With r²SCAN, we obtain for the nickel aluminum oxide NiAlO2 [C2/m] a B_0 of 181 GPa.
Calculations on the mercury tungsten sulfide HgW4S8 [R-3m] with HSE06 yield a calculated E_g (direct) of 0.12 eV and a calculated band-gap energy (incl. SOC) of 0.11 eV.